Within LAK on r2SCAN geometries, a Zn atom (bonded to 4 O and 1 H; to 4 O without the defect; 1.86 Å from the defect) at interstitial H (charge -1; as H on metal; nearest metals In at 1.8 Å, Zn at 1.9 Å, In at 2.7 Å, Zn at 2.8 Å and Zn at 3.6 Å) in amorphous oxide with a metal composition of In:Ga:Zn = 5:1:3 (remark: such values missed their lab check; a learned potential made the glass; usually not the lowest form at this charge) is found to have a C_Q(⁶⁷Zn) of -10.9 MHz.